Q: What does DFT-PBEsol give for BaAu2SiTe3Se (P1, no. 1) (+1.6% uniaxial strain along [100])?
A: The theoretical energy gap is 0.2 eV.

Task: estimate the SCAN result for Ag4SiGeS6 (Cm, no. 8).
Answer: theoretical energy gap 0.3 eV

Task: estimate the PET-OMat-S+D3(BJ) (machine-learned potential) result for In2GaAlSb4 (indium gallium aluminum antimonide) (P-4m2, no. 115).
Answer: bulk modulus B0 45 GPa

Task: estimate the r2SCAN+SOC result for Ga4PN2Sb (Pm, no. 6).
Answer: ΔEf -0.2 eV atom⁻¹

Q: What does r2SCAN-L give for strontium metatantalate (C2/m, no. 12) (+3.6% shear strain between [100] and [010])?
A: The energy relative to the unstrained structure is 2.777 meV per atom and the τ_shear is 1.661 GPa.

Task: estimate the EV93 result for NaBHfO4 (I-4).
Answer: me* 0.61 m_0

Task: estimate the DFT-PBEsol result for the Sr-Cu-Sn compound SrCuSn3 (I4mm, no. 107) (on the lattice of SrCuGe3).
Answer: D(E) averaged from about 0.2 eV below to about 0.2 eV above EF 0.193 states/eV per atom, directionally averaged bare plasma frequency 5.242 eV, basal-plane Drude plasma energy ħω_p 6.166 eV, ħω_p,c 2.527 eV, directionally averaged resistivity–mean free path product 21.29 10⁻¹⁶ Ω m² and basal-plane ρλ 15.97 10⁻¹⁶ Ω m²

Q: What does r2SCAN+D3(BJ) give for Pt3TeSSe4 (P3m1, no. 156) (+2% biaxial strain in the (0001) plane)?
A: The volume is 21 A^3/atom.

Task: estimate the DFT-HSE06 result for Ge3Si (P3m1) (+1% biaxial strain in the (0001) plane).
Answer: theoretical energy gap 0.4 eV

Q: What does SCAN give for Mg2Cu6C (magnesium copper carbide) (Fm-3m, no. 225)?
A: The ΔEf is 0.1 eV atom⁻¹.

Q: What does DFT-HSE06 give for TaFeCoSi (tantalum iron cobalt silicide) (F-43m, no. 216)?
A: The ΔEf is -0.3 eV atom⁻¹.

Task: estimate the MS-PBEl result for CaFe2S4 (calcium iron sulfide) (I4/m, no. 87) (remark: doubtful: it includes the strain energy of another functional's geometry).
Answer: ΔEf -0.8 eV atom⁻¹